DFT results

formula  symmetry  case  functional  remark  ω$_{max}$(Γ) [cm-1]
hcp Ni  -  -  PBEsol  without LO-TO splitting  307
CaMnCr$_{4}$Se$_{8}$ (calcium manganese chromium selenide)  F-43m, No. 216  -1% strain applied along the [111] axis  PBEsol  without LO-TO splitting  289
TiNBr  R-3m, No. 166  -1% strain applied along the [11-20] axis  r2SCAN+D3(BJ)  without LO-TO splitting  644
intermetallic MoCo  P4/mmm, No. 123  -  HSE06  without LO-TO splitting  251
Mo  P6/mmm, No. 191  -  HSE06  without LO-TO splitting  182
BaRhAsO$_{6}$  P312, No. 149  in the unit cell of BaRhSbO$_{6}$  optPBE-vdW  without LO-TO splitting  625
intermetallic Nb$_{2}$W$_{5}$  R-3m, No. 166  -  r²SCAN  without LO-TO splitting  245
BiYO3  R-3  -  rVV10  without LO-TO splitting  521
VTa$_{4}$HfC$_{6}$ (vanadium tantalum hafnium carbide)  P-3m1, No. 164  -  PBEsol  without LO-TO splitting  705
CsKRb$_{2}$Mg$_{4}$P$_{4}$  I4mm, No. 107  -  PBEsol  without LO-TO splitting  333
InGa$_{3}$PSb$_{3}$  P3m1, No. 156  -  r²SCAN  without LO-TO splitting  318
intermetallic Mg$_{3}$TiPd$_{4}$  P4/mmm, No. 123  -  PET-OMat-S (machine-learned potential)  without LO-TO splitting  278
C15 NbCr2  Fd-3m  -1.6% uniaxial strain along [001]  PBEsol  without LO-TO splitting  418
ordered In$_{0.375}$Ga$_{0.625}$N  P3m1, No. 156  -  r²SCAN  without LO-TO splitting  725
SrLaRu2Ge2  P4mm  -  PET-OMAD-S (machine-learned potential)  without LO-TO splitting  247
ordered In$_{0.5}$Al$_{0.5}$Cl$_{3}$  C2, No. 5  +1% (001) biaxial strain  rVV10  without LO-TO splitting  344
intermetallic V$_{3}$Mo$_{5}$  P4/mmm, No. 123  -  PBEsol  without LO-TO splitting  310
HIrS2  P3m1  -  PET-OMat-S (machine-learned potential)  without LO-TO splitting  2402
RbMgN$_{3}$O$_{6}$  R3, No. 146  -  SevenNet-0 (machine-learned potential)  without LO-TO splitting  1388
ordered Si$_{0.5}$Sn$_{0.5}$  Pmm2, No. 25  -  PBEsol  without LO-TO splitting  436
Al2C  P63/mmc  -  rVV10  without LO-TO splitting  635
WO3  Pbcn  at 6 GPa  r²SCAN  without LO-TO splitting  1088
intermetallic BaCaCu$_{2}$Zn$_{2}$  P-3m1, No. 164  -  r²SCAN  without LO-TO splitting  188
NiPdAg$_{2}$O$_{4}$ (nickel palladium silver oxide)  P2/m, No. 10  +1% (001) biaxial strain  PBEsol  without LO-TO splitting  624
Ga$_{5}$AlN$_{2}$P$_{4}$  P3m1, No. 156  +0.8% (11-20) biaxial strain  PBEsol  without LO-TO splitting  610
Mg$_{2}$CdZnO$_{4}$ (magnesium cadmium zinc oxide)  P3m1, No. 156  -  r²SCAN  without LO-TO splitting  641
NbMo7  I4/mmm  -  PET-OMat-S (machine-learned potential)  without LO-TO splitting  249
MgZn4O5  R-3m  -  SevenNet-0 (machine-learned potential)  without LO-TO splitting  557
ordered CdS$_{0.75}$Se$_{0.25}$  I4/mmm, No. 139  -  MACE-MPA-0 (machine-learned potential)  without LO-TO splitting  233
RbK2ScCl6  R-3  +0.5% uniaxial strain along [11-20]  PBEsol  without LO-TO splitting  282
ordered Ge$_{0.25}$Sn$_{0.625}$Si$_{0.125}$  Cmm2, No. 35  -3% (001) biaxial strain  r²SCAN  without LO-TO splitting  359
HfSnS$_{4}$ (hafnium tin sulfide)  P3m1, No. 156  +4.5% axial strain along [1-100] at fixed cross-section  rVV10  without LO-TO splitting  320